First-principles data

compound  space group  case  theory  result
Ge2N2O  Imm2, No. 44  uniaxial ε_[010] = +3%, ε⊥ = 0  PBE+D3  average electron effective mass 0.33 m_e
Rb2FBr  P4/mbm, No. 127  under uniaxial strain of -0.5% in the [100] direction  MACE-MPA-0 (machine-learned potential)  average volume per atom 32.3 Å3/atom
NiAs-type vanadium monosulfide  P6_3/mmc, No. 194  -  LDA+SOC  DOS within ~0.2 eV of EF 0.775 states/eV per atom; mean Fermi velocity ⟨vF⟩ 3.354 10⁵ m/s
Pt5AlP  P4/mmm, No. 123  using the Pt5InP cell parameters  PBE  average nearest-neighbour interatomic distance 2.593 Å; ⟨d⟩ from the Al site to its 12 NNs 2.842 Å